Q: What does DFT (PBEsol) give for Zr2HfTiGe4Si4 (C2)?
A: The computed electronic band gap is 0.00 eV.

Q: What does DFT (PBE) give for a (010)-oriented TiW4 surface (No. 69) (4.5 Å film)?
A: The E_vac − E_F is 4.63 eV.

Task: estimate the PBE+D3 result for a neutral Ga monovacancy (site 3 of 3) in Ga3Al3As5Sb (No. 156) (36-atom cell, from the pure elements) (remark: doubtful: it includes the strain energy of another functional's geometry).
Answer: E_f 3.33 eV

Task: estimate the DFT-LDA result for a (11-20)-oriented SbAs surface (No. 160) (10.1 Å film).
Answer: ionization potential 4.74 eV

Q: What does DFT (PBE) give for a Cd dopant on a Na site in NaMo3S3 (No. 176) (1 in 4) (remark: doubtful)?
A: The ΔE_sub is 1.84 eV.

Task: estimate the DFT (PBE) result for a (100)-oriented Cd3STe2 surface (No. 119) (6.8 Å film).
Answer: ionization potential 5.29 eV

Task: estimate the DFT-LDA result for the (0001) surface of corundum-type In2O3 (R-3c) (4.8 Å film).
Answer: E_vac − E_CBM 4.68 eV
Experiment gives In2O3 (Ia-3) an electron affinity of 4.5 eV.

Task: estimate the DFT (PBE) result for a (100)-oriented YTaO4 surface (No. 119) (6.0 Å film).
Answer: E_vac − E_CBM 3.88 eV

Q: What does PET-MAD-S 1.6 (machine-learned potential) give for YRe2 (No. 194)?
A: The cell volume per atom is 18.8 A^3/atom.

Q: What does DFT (PBE) give for Ga substituting for Pb in PbSnSSe (Pmm2) (12.5% Ga)?
A: The computed energy of the lowest unoccupied state relative to the highest occupied state is 0.000 eV.

Q: What does DFT (PBE) give for a neutral C monovacancy (site 1 of 4) in Ti4Mo4C5 (No. 8) (26-atom cell, from the pure elements)?
A: The E_f is 1.98 eV.

Task: estimate the DFT (PBE) result for a (10-10)-oriented WN surface (No. 186) (7.5 Å film).
Answer: surface energy σ 1.43 J/m^2